DFT results

Compound & Symmetry & Functional & Remark & Volume [Å³/atom] \\
\hline
MnV$_3$ & No. 65 & SevenNet-0 (machine-learned potential) & doubtful: it relaxed to a cell whose proportions differ from the given one's by over 8% & 13 \\